Calculations on a Ge dangling bond (backed by two Ge and one O) near the interface of Al2O3 on Ge(001) (0.2 Å into the Ge from interface 2, the lower (001) face of Ge against Al2O3) with HISS (remark: one site in one model; shallow levels aren't counted) yield a stable defect charge at E$_{F}$ − E$_{V}$ = 0, with E$_{V}$ that of Ge of 1 e and a most stable charge state for a Fermi level at the Ge conduction-band edge of -1 e.